Calculations on the recoil ejection of MoF from the surface of pristine Mo(100) after an uptake of 1.3 F atoms nm⁻² (recoil of 7.926 eV along the outward normal given to the entire MoF group with the ligands it shares with neighbours, 9 Mo–Mo and 1 F–Mo surface bonds, Mo 1.69 Å beneath the top atom, cell area 0.79 nm², 0 K, one trajectory) with r²SCAN molecular dynamics yield a vertical displacement of MoF at 167.04 fs of 3.50 Å and a vertical displacement of MoF at 219.34 fs of 4.01 Å.